At the VASP (PBEsol, Makov-Payne) level, threefold-coordinated H adjacent to Al in polar HfO2 at Δμ(O) = −3.9 eV (remark: Fermi level 2 eV below the conduction edge) shows a formation energy of 1.70 eV.

At the DFT code (r²SCAN, Freysoldt) level, a fourfold-coordinated vacancy in ZrO2 at Δμ(O) = −1.7 eV (remark: Fermi level 2 eV below the conduction edge) shows a formation energy of 3.61 eV.